compound & case & method & result \\
\hline
Zn_Al substitution at the Σ3 (112)[1-10] STGB in CsCl-type RuAl & 4.59 at/nm² of solute & r²SCAN & closest Zn-Ru approach 2.58 Å; closest Zn-Al approach 2.63 Å; Bader partial charge on the Zn solute 0.17 e; solute-induced expansion normal to the boundary (relative to the clean boundary) -0.02 Å \\
Zn at the (10-12)[1-210] symmetric tilt boundary in hexagonal close-packed Ru & Ru-site substitution, solute areal density 2.92 nm⁻² & r²SCAN & closest Zn-Ru approach 2.53 Å; Bader partial charge on the Zn solute 0.28 e; solute-induced expansion normal to the boundary (relative to the clean boundary) -0.06 Å \\